With rev-vdW-DF2, we obtain for substitutional S on the Sn site in a freestanding puckered SnS monolayer (remark: the same atoms are lower as another defect; one charge is never the lowest in HSE06 (negative U); such values missed their lab check) a trap level Et − Ev (0/+1) of 0.10 eV, a trap depth Ec − Et (0/+1) of 1.40 eV, a defect level ε(+1/0) with respect to the vacuum level of -4.69 eV, a trap level Et − Ev (-1/0) of 0.56 eV, a trap depth Ec − Et (-1/0) of 0.95 eV and a defect level ε(0/-1) with respect to the vacuum level of -4.24 eV.
Calculations on Na(Ge) in zinc-blende Ge0.5Si0.5 in F-43m with HSE06 + a hydrogenic model with r²SCAN's band mass (remark: not converged with the cell's size) yield a trap level Et − Ev (-1/0) of 0.03 eV and a trap depth Ec − Et (-1/0) of 1.06 eV.
Calculations on the gas-phase dissociative electron attachment e⁻ + Ta(NtBu)H3 → Ta(NtBu)H2⁻ + H with PBE0-D3(BJ)//ωB97X-D3(BJ) (remark: not checked against measurements; a ground state's spin is unsure) yield a minimum energy thermochemically required for the reaction at 0 K of 2.45 eV.
Calculations on aqueous-phase [Ga(C4H2O4)(H2O)4]+ (octahedral, singlet, ligand bound by 2 carboxyl O; ligand, in any protonation state: maleate) with B3LYP-D4/C-PCM with 12 explicit outer waters yield an average distance from gallium to the coordinated carboxyl oxygen of 1.946 Å, an average Ga–Ow bond distance of 2.005 Å, a total number of HBs donated to the outer solvating waters of 8 and a H-bond count with outer waters (solute as acceptor) of 4.
Calculations on Ti substituting for Ru at the coincidence interface of RuAl(110) with Ti-terminated TiN(111) (interfacial solute density of one atom per 1.64 nm², 13:21 surface cells in coincidence at 11.3°, TiN side strained by 1.7% and -1.2%) with GGA-PBEsol (remark: not checked against measurements; an idealized interface, with no sites tried inside the TiN) yield a min E_seg vs. substitutional solute in bulk RuAl (E_seg < 0: segregation favored) of -0.05 eV.
With transition-state theory on rev-vdW-DF2//r²SCAN+rVV10, we obtain for bis(cyclopentadienyl)cobalt adsorbed on a full inhibitor layer of (dimethylamino)trimethylsilane (bound by SiMe3(NMe2) + H* → SiC3H9* + C2H7N; 2.8 per nm²), less one molecule per cell, on a-SiO2 with an OH site density of 4.1 sites/nm² (slab cell with a surface area of 1.45 nm²) (remark: not checked against measurements; one patch of a glass that a learned potential made; the slab has a lower form; with estimated vibrations) an Arrhenius parameter Ea of molecular desorption at 250 °C of 0.56 eV, a log10(k_des/s⁻¹) for molecular desorption at 150 °C of 9.4, a log10(k_des/s⁻¹) for molecular desorption at 250 °C of 10.8 and a log10(k_des/s⁻¹) for molecular desorption at 350 °C of 11.6.
Calculations on Rh(i) in 4H-silicon carbide in P6_3mc (global-minimum configuration found for each charge state) with r²SCAN (remark: not checked against measurements) yield a lowest eigenvalue of the elastic dipole tensor in charge state 0 (positive for lattice expansion) of 20.7 eV, a second-largest principal component of the elastic dipole tensor for charge state 0 (positive if the defect expands the lattice) of 24.8 eV and a largest principal value of the elastic dipole tensor in charge state 0 (positive for lattice expansion) of 32.9 eV.
Calculations on CH3N(C)CH3* on W(110) with rev-vdW-DF2 (remark: this method missed its lab check) yield an energy of formation from CH4(g), NH3(g) and H2(g) of 1.65 eV.